DFT results

Calculations on Mg on Hf's site next to W on Hf's site in HfZrO4 [Pc] (polar orthorhombic phase, Hf and Zr in alternate (001) planes, charge -2, spin 1, about C1 symmetry, nucleus: W with 7 O at 2.02 to 2.29 Å, part of the defect and with the most spin) with DD-PBE0 on HSE06 geometries (remark: transition-metal guests' couplings missed their lab check; much of the isotropic part may be the PAW potential's error; the PAW potential made test molecules' isotropic parts too large; the orbital term is left out, and may be large; the isotropic part lacks core polarization) yield a tungsten-183 isotropic HFCC of -197 MHz.
With HSE06, we obtain for W on Ga's site in wurtzite GaN [P63mc] (charge +1, spin 1, about C3v symmetry, nucleus: W with 4 N at 1.98 to 2.03 Å, part of the defect and with the most spin) (remark: transition-metal guests' couplings missed their lab check; much of the isotropic part may be the PAW potential's error; the PAW potential made test molecules' isotropic parts too large; the orbital term is left out, and may be large; the isotropic part lacks core polarization; in a test radical the isotropic part was over 25% off the all-electron value) a tungsten-183 isotropic HFCC of -121 MHz.
With PBEsol on HSE06 geometries, we obtain for the (W_Hf–Y_Hf) defect complex in monoclinic hafnia [P21/c, no. 14] (charge -1, spin 1, about C1 symmetry, nucleus: W with 7 O at 1.99 to 2.19 Å, part of the defect and with the most spin) (remark: transition-metal guests' couplings missed their lab check; much of the isotropic part may be the PAW potential's error; the PAW potential made test molecules' isotropic parts too large; the orbital term is left out, and may be large; the isotropic part lacks core polarization) a tungsten-183 isotropic HFCC of -109 MHz.